With r2SCAN, we obtain for silicon carbide in P-6m2, No. 187 a density of states within about 0.2 eV of the Fermi level of 0.263 states/eV per atom and a mean Fermi velocity of 11.38 10⁵ m/s.
With PBEsol, we obtain for a nanosheet of ordered W0.5Mo0.5Se2 (-0.5% in-plane biaxial strain) (remark: doubtful) a mean electron effective mass of 0.66 electron masses.